Calculations on a substitutional phosphorus impurity at the sulfur site in tetragonal Be2TeS (#122) (at the allowed chemical potentials that minimize its formation energy) with r2SCAN with HSE06 band edges (remark: further charges may be stable) yield a formation energy in the 0 charge state with the Fermi level at the valence band maximum of 0.84 eV and a formation energy in the -1 charge state with the Fermi level at the valence band maximum of 1.67 eV.
Calculations on the oxygen vacancy in matlockite-type NdOCl (at the allowed chemical potentials that minimize its formation energy) with r2SCAN with HSE06 band edges (remark: further charges may be stable) yield a formation energy in the +2 charge state with the Fermi level at the valence band maximum of -7.36 eV, a formation energy in the +1 charge state with the Fermi level at the valence band maximum of -4.16 eV and a formation energy in the 0 charge state with the Fermi level at the valence band maximum of 0.04 eV.
With r2SCAN with HSE06 band edges, we obtain for Cs on Cd's site in CsCdP3O9 (Pnma) (in the growth that favours it most) (remark: further charges may be stable) a formation energy in the 0 charge state with the Fermi level at the valence band maximum of 2.74 eV and a formation energy in the -1 charge state with the Fermi level at the valence band maximum of 4.59 eV.
With r2SCAN with HSE06 band edges, we obtain for Sb on Ge's site in Cu2GeSe3 (Cc) (in the growth that favours it most) (remark: further charges may be stable) a formation energy in the -1 charge state with the Fermi level at the valence band maximum of 1.59 eV.